Computed values

| compound | symmetry | case | method | remark | result | observed |
|---|---|---|---|---|---|---|
| CsLiCu2Si4O12 | C2/m | - | r2SCAN+U | - | theoretical density 3.73 g/cm3 | - |
| Ga2TaZn | No. 123 | - | r²SCAN | - | theoretical density 10.48 g/cm3; decomposition energy (negative if stable) 116 meV atom⁻¹; cohesive energy 3.87 eV/atom; N(E_F) 0.42 per eV per atom | - |
| Al7Be2O18RbV2 | No. 166 | - | HSE06 | - | computed E_g (direct) 4.84 eV | - |
| BiGa3Ge11TeZr8 | No. 38 | (001) facet | r²SCAN | - | surface energy per unit area 0.30 J m⁻² | - |
| BiK3O3 | No. 217 | - | a learned potential, on slabs that it relaxed and DFT didn't | - | mean surface energy γ of the equilibrium morphology (slabs relaxed by ML force field, not by DFT) 0.24 J m⁻²; Wulff area fraction of the main facet family from slabs relaxed with a machine-learning potential but not with DFT 100 %; equilibrium crystal shape (ECS) flatness (slabs relaxed by ML potential, not DFT) 1; equilibrium crystal shape (ECS) elongation from MLFF-relaxed slabs without DFT relaxation 1; sphericity Ψ of the Wulff construction from slabs optimized with a machine-learned interatomic potential and not with DFT 0.81 | - |
| ordered Hf1.5Zr1.5Mo2N3S4Br2F | No. 143 | - | r²SCAN | - | bulk modulus 35 GPa | - |
| B14Cu14PoS14Se13 | No. 1 | - | r2SCANh | - | computed band gap E_g 2.15 eV | - |
| Mg2Zn5AlOF15 | Pmm2 | - | r²SCAN | - | formation energy from the elements -2.97 eV/atom | - |
| Cs4Na2Li2Cu2Ga2Se5S3 | C2 | (11-1) surface | r²SCAN | - | surface energy per unit area 0.29 J m⁻² | - |
| NiO6Si2Zn | No. 15 | - | r2SCAN+U | - | modulus of rigidity 63 GPa; Young's modulus 158 GPa | - |
| W2Se3S | Cmce | - | r²SCAN | - | theoretical density 8.34 g/cm3; decomposition energy (negative if stable) 0 meV atom⁻¹; cohesive energy 5.10 eV/atom | - |
| Al2Ni4O25Ti9 | No. 11 | - | r2SCAN+U | - | bulk modulus 187 GPa | - |
| Co3Ga4Ni4Zn | No. 156 | - | r²SCAN | - | theoretical density 8.90 g/cm3; decomposition energy (negative if stable) 44 meV atom⁻¹; cohesive energy 4.05 eV/atom; N(E_F) 0.54 per eV per atom | - |
| Ba4Cs2CuGe5Si24Zn4 | No. 82 | (112) facet | r²SCAN | - | surface energy per unit area 0.89 J m⁻² | - |
| BN | No. 216 | (110) facet | r²SCAN | about 0.6 eV more on a face of like energy | semilocal EA 1.59 eV; semi-local DFT ionization potential (IP) 6.61 eV | BN (cubic, F-43m): electron affinity -0.3 eV |
| N12Pt2Ti13 | No. 166 | - | r²SCAN | - | formation energy from the elements -1.81 eV/atom | - |